ordered GaAs₀.₂₅Sb₀.₇₅ [Cm, monoclinic], pressurized to 1.5 GPa; r2SCAN; computed energy gap 0.17 eV [expt.: GaAs0.25Sb0.75 (alloy, F-43m) at ambient pressure: band gap = 0.68 eV (polycrystal, 300 K, optical)]
Dy₂Fe₁₂P₇ [P-6, hexagonal]; PBE; cell volume per atom 12.0 Å^3/atom